{"formula": "AlCoThH2", "sg": "P63/mmc, #194", "case": "(10-13) surface plane", "xc": "DFT-r2SCAN", "surface energy [J/m²]": 1.4}